Computed values

DFT-PBEsol predicts that a Pb_Ga center in rhombohedral Ga3Zn3Hf (R-3m) (substitution level 1/12) has a substitution energy of 1.0 eV.